First-principles data

PBEsol ΔSCF on r²SCAN+rVV10 geometries run on (2×1)-reconstructed Si(100) surface with each dimer atom capped by one Cl, I atom (in HfI3; bonded to Hf; one of 3 alike) of reacted HfI4 (split into ClHfI3 (with Cl from the slab, with no bond to the surface) and I (on Si)), areal coverage of 0.85 per square nanometer (remark: not checked against measurements; other products may be lower) finished: I 3d5/2 CLS vs. Hf-bonded I in gas-phase HfI4 = -0.93 eV
PBEsol ΔSCF on r²SCAN+rVV10 geometries run on (2×2) phase of fcc-site O on Ir(111) at 1/4 ML coverage, I atom (bonded to 3 Ir of the surface; accepting an H bond from O) of reacted HI (split into I (on Ir) and H (on O)), areal coverage of 0.98 per square nanometer (remark: not checked against measurements; other products may be lower) finished: I 3d5/2 binding energy shift relative to I bonded to H in gas-phase HI (work function of the adsorbate-free surface added) = -2.03 eV
PBEsol ΔSCF on r²SCAN+rVV10 geometries run on a-HfO2 (6.7 OH/nm²), I atom (bonded to C, and to Hf of the surface) of intact adsorbed EtI, areal coverage of 0.84 per square nanometer (remark: not checked against measurements; one small patch, and a learned potential made the glass) finished: core-level I 3d5/2 binding-energy shift (relative to I bonded to C in gaseous EtI) = -1.05 eV